the aqueous cleavage of the Si-Si bond of SiHF-Si on an edge of a ten-atom cage cut from silicon and capped with H, as on a (100) face (a cluster model of silicon) by OH⁻, 3 further explicit waters, etchant at 1 mol/L, associative path by PBE0-D3(BJ)/SMD//B3LYP-D4 (remark: this method missed its lab check) -> Gibbs free energy of the reactant complex relative to the separated reactants at 25 °C 47.1 kJ/mol, free-energy difference at 25 °C (first intermediate, an adduct, minus separated reactants) -20.3 kJ/mol, ΔG(IM2) relative to isolated reactants (bond cleaved, new group on central atom, T = 25 °C) -15.7 kJ/mol, Gibbs free energy of TS3 (H transfer) relative to the separated reactants at 25 °C -7.0 kJ/mol, Gibbs free energy change from the separated reactants to the product complex at 25 °C -76.9 kJ/mol
F-transfer step from adsorbed PFO to the Mo(110) surface, PFO* → PO* + F* by harmonic transition-state theory on r2SCAN+rVV10//rev-vdW-DF2 (remark: the same calculation in rev-vdW-DF2 missed its lab check on barriers) -> log10 of the forward rate constant in s⁻¹ at 200 °C 5.5, log10 of the forward rate constant in s⁻¹ at 300 °C 6.8, log10 of the forward rate constant in s⁻¹ at 400 °C 7.7, log10(k_rev/s⁻¹) at 300 °C, per site at unit coverages -0.3
ZnInGaO4 [#160], Sc_Zn, ordered approximant, 1e20 defects/cc, each with charge +1, excl. free-carrier scattering, directional avg. by PBEsol (partly with r2SCAN force constants) + T-matrix and Boltzmann transport (remark: the same calculation in r2SCAN missed its lab check on dopants that give free carriers; the defect's scattering is probably a little low; the real, disordered material conducts heat much less well) -> lattice thermal conductivity at 300 K with defect scattering from force-constant changes only 22.5 W m-1 K-1
reaction V(NH2)4⁺(g) → V(NH2)3⁺(g) + NH2(g) by ωB97M-V//ωB97X-D3(BJ) (remark: not checked against measurements; unsure, as CCSD(T) disagrees) -> energy of dissociation at 0 K 3.15 eV
exchange reaction NbF5(g) + Al(CH3)3(g) → Nb(CH3)F4(g) + Al(CH3)2F(g) by r2SCAN-D4//ωB97X-D3(BJ) (remark: not checked against measurements) -> ΔH of reaction at 298 K -36.1 kJ/mol
a-SiO2 slab with 4.1 surface OH per nm², tetraisopropoxohafnium adsorbed on a full inhibitor layer of acetic acid (bound by AcOH + OH* → C2H3O2* + H2O; 3.4 per nm²), less one molecule per cell,, in-plane cell area 1.45 nm² by HSE06-D3(BJ)//r2SCAN+rVV10 (remark: not checked against measurements; one patch of a glass that a learned potential made; the slab has a lower form) -> adsorption energy for molecular (undissociated) adsorption, negative if favourable -1.58 eV
anatase TiO2 supercell of 8 formula units with 1 Ti replaced by Lu and 1 H added interstitially, lowest-energy arrangement identified, zero stress, space group Cm (No. 8) by HSE06 on r2SCAN+rVV10 geometries (remark: not checked against measurements; 4f levels left out) -> calculated bandgap 3.74 eV
Cu self-diffusion along the Σ17 (410)[001] symmetric tilt grain boundary in fcc Cu by r²SCAN (remark: this method missed its lab check) -> activation enthalpy of diffusion in the [001] direction, including any defect formation enthalpy 0.42 eV, activation enthalpy of diffusion in the [1-40] direction, including any defect formation enthalpy 1.09 eV
Ru(CH2CHCHCH2)(CO)3(a) → Ru(CH2CHCHCH2)(CO)2(a) + CO(a) on the ruthenium (0001) surface by rev-vdW-DF2 -> Ru-C separation at the saddle point for the dissociating bond 2.83 Å, imaginary frequency of the transition state (magnitude, rigid slab) 159 cm⁻¹, q_Bader(ads) at the TS -1.19 e, ZPE correction to Ea,fwd -0.06 eV
a-In–Ga–Zn–O with cation ratio In:Ga:Zn = 4:1:1, In atom (bonded to 4 O; 1.74 Å from the defect) at an O vacancy holding one H (charge -1; as H on metal; the missing O was bonded to 4 In; nearest metals Ga at 1.7 Å, In at 1.7 Å, In at 1.8 Å, In at 3.2 Å and Zn at 3.6 Å) by HSE06 on r2SCAN geometries (remark: such values missed their lab check, which had only other elements; a learned potential made the glass; it may ionize in a larger cell; metals trap two of the electrons, and in HSE06 such forms are almost never as stable as charge +1) -> C_Q(¹¹⁵In) -148 MHz
BN [F-43m], Mn on B's site at the coherent twin boundary on (111), a rotation twin, charge -1 by r²SCAN -> net atomic charge of Mn from Bader analysis, site nearest the fault plane 1.30 e, shortest interatomic distance from Mn at the site adjacent to the fault plane (closest site) 1.852 Å, manganese Bader net charge away from the fault (bulk-like site) 1.31 e, shortest interatomic distance to Mn at a site far from the fault 1.849 Å
Ti(0001)-supported Al3 cluster, best structure from the search, no reaction with the substrate by RPBE (remark: the same calculation in r2SCAN+rVV10 missed its lab check; the slab's magnetism may be an artefact) -> −E_form per atom of the adsorbed cluster, relative to isolated adatoms (positive = stable) 0.18 eV, reaction energy for cluster(N) → cluster(N−1) + isolated adatom, all adsorbed 0.36 eV, formation energy per metal atom (reference: bulk metal) -0.28 eV, Eb = (E_slab + n E_atom − E_cluster/slab)/n 3.43 eV
4H-SiC [P63mc], Rh on C's site, 4H polytype, quasi-cubic (k) C site, charge +1, no free-carrier scattering, 1e20 defects/cm³ by HSE06 (partly with r2SCAN force constants) + T-matrix and Boltzmann transport (remark: the same calculation in r2SCAN missed its lab check on dopants that give free carriers; the defect's scattering is probably a little low; from a small supercell, whose images affect the defect strongly) -> average phonon-defect relaxation rate 1/τ at 2 THz, force-constant change only 0.22 ns⁻¹, average phonon-defect relaxation rate 1/τ at 3 THz, force-constant change only 1.3 ns⁻¹, average phonon-defect relaxation rate 1/τ at 4 THz, force-constant change only 15 ns⁻¹, average phonon-defect relaxation rate 1/τ at 6 THz, force-constant change only 39 ns⁻¹, average phonon-defect relaxation rate 1/τ at 8 THz, force-constant change only 150 ns⁻¹, average phonon-defect relaxation rate 1/τ at 12 THz, force-constant change only 130 ns⁻¹
Ir [#225], F–vacancy complex, F coordinated by 9 Ir, vacancy formation energy included, F from HF releasing H2 by r2SCAN+rVV10 on rescaled r2SCAN geometries (remark: not checked against measurements) -> energy of solution ΔE_sol (ZPE not included) 4.57 eV, E_sol incl. r2SCAN ZPE 4.50 eV
a-Al2O3 slab with 7.2 surface OH per nm², reaction WF6 → WF5* + F* at a full inhibitor layer of acetic acid (bound by AcOH + OH* → C2H3O2* + H2O; 5.4 per nm²), less one molecule per cell,, supercell area 1.11 nm², p_gas = 10 Pa by transition-state theory on HSE06-D3(BJ)//r2SCAN+rVV10 (remark: not checked against measurements; a higher saddle may lie on the way; a product has no bond to the surface, and might desorb; a surface atom is drawn up, over an unknown barrier; from a constrained structure, not a true saddle; one patch of a glass that a learned potential made; the reference layer relaxed to a lower form; the slab has a lower form; the top may be a constrained point on the way into the layer; with estimated vibrations) -> log10(net TOF / s⁻¹) at 250 °C, without competing reactions -22.0, log10(net TOF / s⁻¹) at 400 °C, without competing reactions -17.3, log10(net TOF / s⁻¹) at 550 °C, without competing reactions -14.2
a-In–Ga–Zn–O with cation ratio In:Ga:Zn = 2:1:1, Zn atom (bonded to 3 O; to 4 O without the defect; 2.99 Å from the defect) at interstitial H (charge +1; as a hydroxyl; nearest metals Zn at 2.3 Å, Ga at 2.4 Å, Zn at 2.9 Å, Zn at 3.0 Å and In at 3.0 Å) by r²SCAN (remark: not checked against measurements; a learned potential made the glass; the structure isn't a minimum in HSE06; without the cell's charged background, about 0.2 eV higher per unit of positive charge; with the core hole its sign may differ) -> initial-state ΔBE(Zn 1s) vs. the Zn mean in the defect-free film 0.58 eV, initial-state zinc 1s core-electron binding energy minus that of the same atom without the defect 0.51 eV
a-GaZnO (Ga:Zn = 2:1), O atom (neighbours Ga at 1.84 Å (which has 4 O), Ga at 1.87 Å (5 O), Zn at 2.08 Å (4 O), Zn at 2.17 Å (5 O); 2.47 Å from the defect) at an O vacancy (charge +2; the missing O was bonded to 3 Ga; nearest metals Ga at 2.4 Å, Ga at 2.5 Å, Ga at 2.6 Å, Ga at 2.8 Å and Zn at 3.0 Å) by r²SCAN (remark: not checked against measurements; a learned potential made the glass; includes a lasting rearrangement of the glass; without the cell's charged background, about 0.2 eV higher per unit of positive charge; with the core hole its sign may differ) -> initial-state ΔBE(O 1s) vs. the O mean in the defect-free film 0.04 eV, initial-state oxygen 1s core-electron binding energy minus that of the same atom without the defect 0.46 eV
reactant complex of the gas-phase reaction HfCpCl3 + SiCl(OSiH3)3 → HfCl4 + Si(OSiH3)3(cyclo[CHCHCHCHCH]), singlet; second reactant: a molecular model of a chloride; surface modeled: silica by ωB97X-D3(BJ) -> entropy relative to the separated reactants at 298 K and 1 bar -214.8 J/(mol K), Σq_Hirshfeld (atoms of reactant 1) 0.05 e
cyclo[CH(SiI2)CHCHCHCH]* → cyclo[CH(SiI)CHCHCHCH]* + I* on the Si-terminated (111) surface of CoSi2 by optB88-vdW//rev-vdW-DF2 (remark: not checked against measurements) -> reaction energy for separately adsorbed reactants and products -0.36 eV
polar orthorhombic (Pca21) ZrO2 with Y on 6.25% of the cation sites and Ta on 6.25% of the cation sites, (001) film at +2% biaxial strain, one quasi-random Zr28Y2Ta2O64 cell by GGA-PBEsol (remark: not checked against measurements) -> lattice parameter a 5.366 Å, lattice constant b 5.160 Å, unit-cell edge c 5.019 Å
amorphous Ga-Zn oxide (Ga:Zn = 5:1), O atom (bonded to 3 Ga; 2.83 Å from the defect) at interstitial H (charge -1; as a hydroxyl; nearest metals Ga at 2.3 Å, Zn at 2.4 Å, Ga at 2.5 Å, Ga at 2.6 Å and Ga at 2.7 Å) by LAK on r2SCAN geometries (remark: such values missed their lab check; a learned potential made the glass; metals trap two of the electrons, and in HSE06 such forms are almost never as stable as charge +1; includes a lasting rearrangement of the glass) -> ¹⁷O quadrupolar coupling constant C_Q 4.64 MHz
Al(CH3CH(CH2)CH3)3 adsorbed on Al-terminated θ-CuAl2(001) precovered with 1.6 acac per nm², 1.83 nm² cell, acac: acetylacetonate by RPBE//rev-vdW-DF2 (remark: the same calculation in rev-vdW-DF2 missed its lab check on clean surfaces) -> adsorption energy ΔE_ads (exothermic negative) 1.74 eV
non-crystalline Ga2O3, O atom (bonded to 3 Ga; 3.10 Å from the defect) at interstitial H (charge +1; as a hydroxyl; nearest metals Ga at 2.4 Å, Ga at 2.5 Å, Ga at 2.6 Å, Ga at 2.7 Å and Ga at 3.2 Å) by r²SCAN (remark: such values missed their lab check; a learned potential made the glass) -> ¹⁷O quadrupolar coupling constant C_Q 5.33 MHz, electric-field-gradient (EFG) asymmetry η 0.35
diamond (C), Se_C, lowest-energy structure taken separately for each charge by r²SCAN -> diagonal component of the isotropic elastic dipole tensor, P11 = P22 = P33 (charge state +2, EF at VBM, positive for lattice expansion) 32.8 eV